When NiAs-type BaO [P63/mmc] (-0.8% biaxial strain in the (11-20) plane) is calculated with CHGNet 0.3.0+D3(BJ) (machine-learned potential), the volume is 21 Å³ per atom.
We ran MACE-MPA-0 (machine-learned potential) on Mg₂ZrSnO₆ [#146] and found that its bulk modulus B_0 is 156 GPa.
We ran HSE06+D3 on C52H32N6 [P-1] (at 0.5 GPa) and found that its computed E_g is 2.3 eV.
When Ba2Cr4As4N [Pmmm] (spins ferromagnetic) is calculated with SCAN+rVV10, the computed E_g is 0.0 eV.